First-principles data

- NbSeTe [P6_3mc, #186], ultrathin sheet, 1L nanosheet: DFT (LDA) (remark: doubtful) WF 5.32 eV
- LiTaO3 [Cmcm], (010) surface, 3.8 Å film: PW91 WF 5.57 eV
- europium digermanide(11-20) [P6/mmm, #191], 4.4 Å thick film: DFT-PBE WF 3.85 eV
- La2Sb(1 0 0) [I4/mmm, #139], 4.7 Å thick film: DFT-PBEsol WF 1.82 eV